First-principles data

Compound	Symmetry	Theory	Result
Bi2Sn2Se5	P-3m1	HSE	calculated minimum direct band gap 0.41 eV
Bi4As2Te3	P-3m1	HSE06+D3	calculated minimum direct band gap 0.20 eV; bandgap calculated with spin–orbit coupling (SOC) 0.00 eV; density ρ 8.70 g/cm^3; formation energy with respect to competing phases 23 meV atom⁻¹
rubidium metaborate (RbBO2)	R-3c	HSE	calculated minimum direct band gap 5.73 eV
Sc2GeTe4	C2/m	HSE	calculated minimum direct band gap 1.29 eV; bandgap calculated with spin–orbit coupling (SOC) 0.69 eV